DFT results

compound & space group & case & method & remark & result \\
\hline
S$_3$SeSn$_4$ & Pm & ultrathin sheet, layer number N = 1 & DFT-r2SCAN & doubtful & CBM depth below vacuum 3.3 eV \\
Cl$_2$Cu$_2$P$_2$W & - & tungsten-site niobium in a sheet, on 1 of 4 sublattice sites & DFT-r2SCAN & - & net spin magnetisation per cell 1 Bohr magnetons; largest on-site spin moment 0.174 Bohr magnetons \\
GaNbO4 & C2/m & (110) surface, 3.6 Å film & DFT-r2SCAN & doubtful: it includes the strain energy of another functional's geometry & specific surface energy 0.8 J m-2 \\
Al$_2$BCTi$_4$ & P$\bar{3}$m1 & carbon-site nitrogen, on 1 of 4 sublattice sites & DFT-PBEsol & - & electronic DOS in a window of about ±0.4 eV centered on the Fermi energy 0.563 states/eV per atom \\
HfO$_2$ & - & slab cut parallel to the (100) plane, approx. thickness 12 Å, S instead of the outermost O & HSE06@PBE & - & CBM depth below vacuum 4.5 eV \\
full-Heusler AlRu$_2$Ti & - & ruthenium-site lithium, on 1 of 16 sublattice sites & rev-vdW-DF2 & doubtful: it includes the strain energy of another functional's geometry & energy of substitution 1.0 eV \\
AsGaInN & P3m1 & (11$\bar{2}$0) facet, film 3.6 angstroms in thickness & SevenNet-0 (machine-learned potential) & - & specific surface energy -0.1 J m-2 \\
CsCl-type CsH & - & (110) facet, film 10.9 angstroms in thickness & PBE+D3(BJ) & - & CBM depth below vacuum 0.6 eV \\
chalcopyrite MgSiN2 & I-42d & (110) surface, 6.5 Å film & DFT-PBE & - & mean nearest-neighbour distance 1.785 Å; slab thickness between the outermost nuclei 5.314 Å; shortest interatomic distance 1.647 Å \\
ZnI2O6 & P3 & - & PBE+D3 & - & electron effective mass m* 0.76 m_0 \\
Zr3Ti2VC6 & C2/m & (010) surface, 14.3 Å film & DFT-PBE & - & WF 3.3 eV \\
Cs3SbAsI9 & P3m1 & - & PET-OMat-S (machine-learned potential) & - & polycrystalline transverse sound velocity 0.967 km s⁻¹; elastic-constant Debye temperature T$_D$ 88.30 K \\
AlIn$_3$N$_4$ & P3m1 & neutral indium vacancy (site 3 of 3), 32-atom simulation cell & DFT-r2SCAN & - & net spin magnetisation per cell 3 Bohr magnetons; largest on-site spin moment 0.657 Bohr magnetons \\
Ba$_2$CuO$_3$ & - & slab cut parallel to the (001) plane, film thickness ~13 Å, plane indexed on the ordered lattice, Pb replacing the outermost Ba atoms & DFT (LDA) & doubtful & electronic DOS in a window of about ±0.2 eV centered on the Fermi energy 0.107 states/eV per atom \\
ZrWC & P3m1 & - & DFT-PBEsol & - & V/N 14 A^3/atom \\
CuIn$_4$Li & I422 & - & DFT-PBE & - & ΔH$_f$ -0.1 eV atom⁻¹ \\